Simulation summary

DFT (r2SCAN) gives the 98 O atoms in a-InGaZnO (In:Ga:Zn = 3:1:1) (defect-free, quenched sample 8) (remark: not checked against measurements; a learned potential made the glass) an initial-state O 1s XPS shift (std. dev. over atoms) of 0.39 eV, a lowest initial-state O 1s BE shift relative to the site average of -0.98 eV and a maximum initial-state O 1s binding-energy shift relative to the mean over these atoms of 0.95 eV.